DFT results

## PdCo<sub>8</sub>Fe<sub>3</sub> (#10)
GGA-PBE results
calculated bandgap energy: 0.00 eV

## PbTiBr6 (P312)
rev-vdW-DF2 results
calculated bandgap energy: 1.39 eV